Calculated properties

cubic Na₂PdH₆ (space group #225)
functional: DFT-r2SCAN
conduction-band effective mass: 0.43 m0

orthorhombic Tl₃In₂P₃S₃ (space group #25)
functional: MS1
conduction-band effective mass: 0.08 m0

CaGa2S3Se (space group P1)
functional: r²SCAN+rVV10
conduction-band effective mass: 0.35 m0

HgCd4Se5 (space group I-4)
functional: DFT-r2SCAN
conduction-band effective mass: 0.07 m0

trigonal InGa₂TeSe₂ (space group #156)
functional: TASK
conduction-band effective mass: 0.22 m0

monoclinic BaSr₃Li₃AgAs₄ (space group #8)
functional: DFT-PBEsol
remark: doubtful
conduction-band effective mass: 0.37 m0

MgCdZn2Te2S2 (space group P2)
functional: DFT-r2SCAN
conduction-band effective mass: 0.17 m0

tetragonal LiCa₂SbO (space group #123)
functional: DFT (LDA)
remark: doubtful: the gap is so narrow that the bands may be inverted
conduction-band effective mass: 0.10 m0

ZnInAlSe3Te (space group P1)
functional: WC
conduction-band effective mass: 0.14 m0

rhombohedral CaZrO₃ (space group #167)
functional: DFT (LDA)
conduction-band effective mass: 0.69 m0

orthorhombic ordered Sn₀.₅Ge₀.₅Se₀.₅Te₀.₅ (space group #26)
functional: r²SCAN+rVV10
remark: doubtful
conduction-band effective mass: 0.35 m0

monoclinic ZnCdInPN₄ (space group #7)
functional: DFT-r2SCAN
conduction-band effective mass: 0.23 m0